{"compound": "SrSnO", "space_group": "P-1, triclinic", "method": "DFT-r2SCAN", "remark": "the magnetic order is undecided", "net magnetic moment μ [μB per atom]": 0.0}
{"compound": "WAsO4", "space_group": "P3", "method": "r2SCAN+rVV10", "net magnetic moment μ [μB per atom]": 0.0}